Simulation summary

r2SCAN meta-GGA gives CN5Zr6 in P-31m a D_calc of 7.12 g/cm^3, an energy relative to competing phases of 93 meV per atom, a crystal binding energy relative to isolated atoms of 7.20 eV per atom and a total density of states (TDOS) at EF of 0.24 per eV per atom. r2SCAN meta-GGA gives AuHPd in R3m a D_calc of 13.91 g/cm^3, a crystal binding energy relative to isolated atoms of 3.34 eV per atom and a total density of states (TDOS) at EF of 0.24 per eV per atom. HSE06 hybrid DFT gives Be2C4HfW2 in R-3m (nonmagnetic calculation) a D_calc of 12.03 g/cm^3. When CaMoO3 (Pnma) is measured, the density is 5.171 g/cm³ (perovskite type, X-ray cell volume). r2SCAN meta-GGA gives orthorhombic CaMoO3 a D_calc of 5.16 g/cm^3, an energy relative to competing phases of 35 meV per atom, a crystal binding energy relative to isolated atoms of 5.86 eV per atom and a total density of states (TDOS) at EF of 0.25 per eV per atom. r2SCAN+U gives Cu5O8V2 in P21/c a D_calc of 4.76 g/cm^3 and an energy relative to competing phases of 28 meV per atom. DFT (PBEsol) predicts that CdO4Pt3 in Pm-3n has a D_calc of 13.12 g/cm^3, an energy relative to competing phases of 159 meV per atom and a total density of states (TDOS) at EF of 0.17 per eV per atom. r2SCAN meta-GGA predicts that Pd3PtI4Br4 in P21 has a D_calc of 5.77 g/cm^3, an energy relative to competing phases of 20 meV per atom and a crystal binding energy relative to isolated atoms of 2.69 eV per atom. r2SCAN meta-GGA predicts that AuO4ScSr2 in Pbcn has a D_calc of 6.01 g/cm^3, an energy relative to competing phases of 43 meV per atom and a crystal binding energy relative to isolated atoms of 5.54 eV per atom. r2SCAN meta-GGA gives Mo6RuGe in Pm-3 a D_calc of 10.26 g/cm^3, an energy relative to competing phases of 57 meV per atom, a crystal binding energy relative to isolated atoms of 5.52 eV per atom and a total density of states (TDOS) at EF of 1.00 per eV per atom. r2SCAN+rVV10 gives Rb12Se19Th6 in Cm a D_calc of 5.09 g/cm^3, an energy relative to competing phases of 37 meV per atom and a crystal binding energy relative to isolated atoms of 4.43 eV per atom. r2SCAN meta-GGA gives Cu2Li19Si8Zn3 in P-4 a D_calc of 2.61 g/cm^3, an energy relative to competing phases of 26 meV per atom, a crystal binding energy relative to isolated atoms of 2.75 eV per atom and a total density of states (TDOS) at EF of 0.23 per eV per atom. r2SCAN meta-GGA gives Al2B2O7Sr in R-3c a D_calc of 2.73 g/cm^3, an energy relative to competing phases of 22 meV per atom and a crystal binding energy relative to isolated atoms of 6.50 eV per atom. r2SCAN meta-GGA gives CaAuO2 in Cmce a D_calc of 7.92 g/cm^3, an energy relative to competing phases of 83 meV per atom and a crystal binding energy relative to isolated atoms of 4.51 eV per atom. r2SCAN+U predicts that Mg5Ni8O13 in P3 has a D_calc of 5.55 g/cm^3 and an energy relative to competing phases of 7 meV per atom. r2SCAN meta-GGA gives Li2MgO4Ti in Pmn21 a D_calc of 2.82 g/cm^3, an energy relative to competing phases of 49 meV per atom and a crystal binding energy relative to isolated atoms of 5.46 eV per atom. r2SCAN meta-GGA gives BiScO3 (bismuth scandate) in R3c a D_calc of 7.27 g/cm^3, an energy relative to competing phases of 27 meV per atom and a crystal binding energy relative to isolated atoms of 5.51 eV per atom. Measurements on BiSe (nevskite, P-3m1) find a density of 8.31 g/cm³ (from X-ray cell). rev-vdW-DF2 gives BiSe (bismuth monoselenide) in C2/m a D_calc of 7.66 g/cm^3, an energy relative to competing phases of 254 meV per atom and a total density of states (TDOS) at EF of 0.40 per eV per atom. r2SCAN meta-GGA predicts that Al6Ca3MgO12 in R3m has a D_calc of 2.39 g/cm^3, an energy relative to competing phases of 86 meV per atom and a crystal binding energy relative to isolated atoms of 6.00 eV per atom. r2SCAN meta-GGA gives Ge2MoN4 in P63/mmc a D_calc of 6.15 g/cm^3 and a crystal binding energy relative to isolated atoms of 5.00 eV per atom. r2SCAN meta-GGA gives BaIr2Si2 in P21/c a D_calc of 9.33 g/cm^3, an energy relative to competing phases of -125 meV per atom, a crystal binding energy relative to isolated atoms of 6.08 eV per atom and a total density of states (TDOS) at EF of 0.31 per eV per atom. Measurements on NiAs2 (Pa-3) find a density of 7.24 g/cm³ (pyrite, 298 K). r2SCAN meta-GGA gives pyrite-type NiAs2 in Pa-3 a D_calc of 7.29 g/cm^3, an energy relative to competing phases of 18 meV per atom, a crystal binding energy relative to isolated atoms of 3.73 eV per atom and a total density of states (TDOS) at EF of 0.22 per eV per atom. r2SCAN+rVV10 gives DyHS in P63/mmc a D_calc of 7.29 g/cm^3 and an energy relative to competing phases of 13 meV per atom. r2SCAN meta-GGA gives MoN2Ni in P63/mmc a D_calc of 8.05 g/cm^3, an energy relative to competing phases of 5 meV per atom, a crystal binding energy relative to isolated atoms of 5.29 eV per atom and a total density of states (TDOS) at EF of 0.07 per eV per atom. r2SCAN meta-GGA predicts that Ir2Sb4SnTe in Pnnm has a D_calc of 9.08 g/cm^3, an energy relative to competing phases of 1 meV per atom and a crystal binding energy relative to isolated atoms of 4.16 eV per atom.